DFT results

Q: What does DFT-HSE06 give for the (Va_O + Na_Mg) complex in rock-salt magnesium oxide (charge: 0 e, electron spin: 1/2, point group: ~C4v)?
A: The integrated spin density summed over all Mg sites is 0.67 electrons, the integrated spin density summed over all Na sites is 0.11 electrons and the integrated spin density summed over all O sites is 0.23 electrons.